Calculated properties

| crystal | method | remark | result |
|---|---|---|---|
| In$_{0.125}$Al$_{0.5}$Ga$_{0.375}$As$_{0.5625}$P$_{0.4375}$/In$_{0.125}$Al$_{0.6875}$Ga$_{0.1875}$As$_{0.3125}$P$_{0.6875}$ heterojunction, strained to GaAs (001) | HSE06 with spin–orbit coupling | - | ΔE$_c$ (In$_{0.125}$Al$_{0.6875}$Ga$_{0.1875}$As$_{0.3125}$P$_{0.6875}$ relative to In$_{0.125}$Al$_{0.5}$Ga$_{0.375}$As$_{0.5625}$P$_{0.4375}$) -0.219 eV; ΔE$_v$ (In$_{0.125}$Al$_{0.5}$Ga$_{0.375}$As$_{0.5625}$P$_{0.4375}$ relative to In$_{0.125}$Al$_{0.6875}$Ga$_{0.1875}$As$_{0.3125}$P$_{0.6875}$) 0.175 eV; calculated band gap of In$_{0.125}$Al$_{0.5}$Ga$_{0.375}$As$_{0.5625}$P$_{0.4375}$ 1.981 eV; calculated band gap of In$_{0.125}$Al$_{0.6875}$Ga$_{0.1875}$As$_{0.3125}$P$_{0.6875}$ 1.936 eV |
| P-3m1 SrZn2As2(0001) on R-3c Ga2O3(0001) | r2SCAN+rVV10 | - | ideal work of separation (W$_{sep}$) 1.28 J/m2; shortest nearest-neighbor distance across the interface 2.05 Å; interfacial dipole shift -0.14 eV |
| PdSi in contact with Si(001) | r²SCAN | - | interface energy per unit area 1.03 J/m2 |
| V$_3$B$_2$ in contact with GaN(0001) | r2SCAN with HSE06 band edges | this method failed its lab check | Schottky barrier to the conduction band 1.17 eV; Schottky barrier to the valence band 1.98 eV |
| tetragonal Ag$_2$BaGeS$_4$(001) deposited on ferroelectric orthorhombic HfO$_2$(100) | r2SCAN+rVV10 with HSE06 band edges | - | ΔE$_v$ (Ag$_2$BaGeS$_4$ relative to HfO$_2$) 3.03 eV; ΔE$_c$ (Ag$_2$BaGeS$_4$ relative to HfO$_2$) -1.38 eV |
| NiTa on HfO$_2$ | r2SCAN with HSE06 band edges | a learned potential made the glass; doubtful | Schottky barrier to the valence band 4.001 eV |
| Pt$_2$Si in contact with diamond(110) | r²SCAN | - | interface energy per unit area 4.17 J/m2 |
| AgMg(110) on ZrO2(111) (baddeleyite structure) | r2SCAN+rVV10 | this method failed a lab check: a work of adhesion's change between two substrates | separation work 0.97 J/m2; adhesion energy W$_{ad}$ (capped at twice the metal's surface energy) 0.97 J/m2; angle of contact 97 deg |
| GaN–Ga$_{0.7}$Al$_{0.3}$O$_{1.5}$ interface | dielectric-dependent PBE0 | a learned potential made the glass | calculated insulator bandgap E$_g$ 5.378 eV |
| β-(Al0.25Ga0.75)2O3/β-(Al0.625Ga0.375)2O3 heterojunction, strained to β-(Al0.25Ga0.75)2O3 (001) | a dielectric-dependent hybrid with spin–orbit coupling | this method failed a lab check: barrier for holes | ΔE$_v$ (β-(Al0.25Ga0.75)2O3 relative to β-(Al0.625Ga0.375)2O3) 0.185 eV |
| cubic TaC(100) contact on HfO$_2$(010) [Pbca] | r2SCAN+rVV10 with HSE06 band edges | this method failed a lab check: a barrier's change between two metals on one substrate | Schottky barrier to the conduction band 2.59 eV; Schottky barrier to the valence band 3.42 eV |
| YSi in contact with Si(111), with segregated F | r2SCAN with HSE06 band edges | this method failed its lab check | Schottky barrier to the conduction band 0.54 eV; Schottky barrier to the valence band 0.58 eV |
| I4/mcm Mo2B(001) on Pnma La2TiO5(100) | r2SCAN+rVV10 with HSE06 band edges | this method failed a lab check: a barrier's change between two metals on one substrate | Schottky barrier to the conduction band 1.20 eV; Schottky barrier to the valence band 3.89 eV |
| hexagonal WSe$_2$(0001) deposited on tetragonal SnF$_4$(001) | r2SCAN+rVV10 with HSE06 band edges | - | ΔE$_v$ (WSe$_2$ relative to SnF$_4$) 5.26 eV; ΔE$_c$ (WSe$_2$ relative to SnF$_4$) 1.13 eV |
| crystalline MoNbN$_2$ on ZrO$_2$, with 2 interfacial O atoms per nm² | r²SCAN | a learned potential made the glass | workfunction of the detached gate metal 5.157 eV; W$_{sep}$ (unrelaxed) 3.963 J/m2 |
| Hg$_{0.625}$Cd$_{0.375}$Se$_{0.9375}$Te$_{0.0625}$/MgSeTe (Te fraction 0.5625) heterojunction, strained to GaSb (001) | HSE06 with spin–orbit coupling | - | ΔE$_c$ (MgSe$_{0.4375}$Te$_{0.5625}$ relative to Hg$_{0.625}$Cd$_{0.375}$Se$_{0.9375}$Te$_{0.0625}$) 2.164 eV; ΔE$_v$ (Hg$_{0.625}$Cd$_{0.375}$Se$_{0.9375}$Te$_{0.0625}$ relative to MgSe$_{0.4375}$Te$_{0.5625}$) 0.414 eV; calculated band gap of Hg$_{0.625}$Cd$_{0.375}$Se$_{0.9375}$Te$_{0.0625}$ 0.236 eV; calculated band gap of MgSe$_{0.4375}$Te$_{0.5625}$ 2.814 eV |
| tetragonal Zr$_2$Ni(101) on hexagonal Pd$_2$Ge(10$\bar{1}$0) | r2SCAN+rVV10 | - | ideal work of separation (W$_{sep}$) 3.85 J/m2; shortest nearest-neighbor distance across the interface 2.41 Å; work function of Zr$_2$Ni minus that of Pd$_2$Ge -1.12 eV |
| B1 MgO(100) deposited on rhombohedral CuGaO$_2$(01$\bar{1}$2) | r2SCAN+rVV10 with HSE06 band edges | - | ΔE$_v$ (MgO relative to CuGaO$_2$) -2.13 eV; ΔE$_c$ (MgO relative to CuGaO$_2$) 2.12 eV |
| crystalline HfYN$_2$ on HfO$_2$, with 7 interfacial O atoms per nm² | r²SCAN | a learned potential made the glass | workfunction of the detached gate metal 4.702 eV |
| cubic SiC$_2$N$_4$(110) on spinel Ag$_2$MoO$_4$(110) | r2SCAN+rVV10 | - | ideal work of separation (W$_{sep}$) 1.03 J/m2; shortest nearest-neighbor distance across the interface 1.61 Å; interfacial dipole shift -0.43 eV |
| orthorhombic SiSe$_2$(010) deposited on tetragonal CdSnAs$_2$(100) | r2SCAN+rVV10 with HSE06 band edges | - | ΔE$_v$ (SiSe$_2$ relative to CdSnAs$_2$) -1.50 eV; ΔE$_c$ (SiSe$_2$ relative to CdSnAs$_2$) 0.96 eV |
| Ho in contact with ZnTe(001) | r²SCAN | - | interface energy per unit area -1.76 J/m2 |
| ZnF$_2$(110) covered by Rh(001) | r2SCAN+rVV10 | - | separation between the metal and substrate slabs 1.88 Å |
| Mg in contact with β-Ga$_2$O$_3$(100) | r²SCAN | - | interface energy per unit area -4.96 J/m2 |
| TaN(10$\bar{1}$0) [P$\bar{6}$m2] on cubic LaH$_2$(111) | r2SCAN+rVV10 | - | ideal work of separation (W$_{sep}$) 2.14 J/m2; shortest nearest-neighbor distance across the interface 2.27 Å; work function of TaN minus that of LaH$_2$ 2.92 eV |
| trigonal HfS$_2$(0001) deposited on tetragonal Si$_3$Ge(112) [diamond structure (110)] | r2SCAN+rVV10 with HSE06 band edges | - | ΔE$_v$ (HfS$_2$ relative to Si$_3$Ge) -0.80 eV; ΔE$_c$ (HfS$_2$ relative to Si$_3$Ge) 0.22 eV |
| trigonal Ag$_2$BaS$_2$(0001) deposited on rhombohedral TlSbTe$_2$(0001) | r2SCAN+rVV10 with HSE06 band edges | - | ΔE$_v$ (Ag$_2$BaS$_2$ relative to TlSbTe$_2$) -1.22 eV |
| Ba0.5Ca0.5Sn0.5Ge0.5O3/SrSn0.25Ti0.75O3 on NdGaO3(001) | a dielectric-dependent hybrid with spin–orbit coupling | this method failed a lab check: barrier for electrons | ΔE$_c$ (SrSn$_{0.25}$Ti$_{0.75}$O$_3$ relative to Ba$_{0.5}$Ca$_{0.5}$Sn$_{0.5}$Ge$_{0.5}$O$_3$) 0.486 eV |
| amorphous Hf0.7Zr0.3O1.45N0.36 on GaN | r²SCAN | a learned potential made the glass | gate dielectric density 8.252 g/cm^3; high-frequency dielectric constant of the insulator 5.001 |
| crystalline IrTa on HfSiO$_4$ | r²SCAN | a learned potential made the glass; this method failed its lab check | effective work function 4.745 eV |
| tetragonal Ni$_3$P(110) contact on cubic AlP(110) | r2SCAN+rVV10 with HSE06 band edges | this method failed a lab check: a barrier's change between two metals on one substrate | Schottky barrier to the conduction band 0.87 eV; Schottky barrier to the valence band 1.39 eV |
| cubic CuBr(100) deposited on tetragonal AlGaAs$_2$(001) [zincblende (100)], coincidence cell 4 | r2SCAN+rVV10 with dielectric-dependent hybrid r2SCAN band edges | not checked against measurements | ΔE$_v$ (CuBr relative to AlGaAs$_2$) -0.21 eV; ΔE$_c$ (CuBr relative to AlGaAs$_2$) 0.61 eV |